First-principles data

r2SCAN shifted to the HSE06 gap gives Sr2EuCu2NbO8 in I4/mcm a long-wavelength refractive index of 2.33, an optical permittivity ε_opt of 5.43, an index of refraction n for 589 nm light of 2.55, a birefringence in the long-wavelength limit of 0.335, an optical anisotropy Δn (589 nm) of 0.518 and a direct absorption edge (α = 1 μm⁻¹) of 2.65 eV.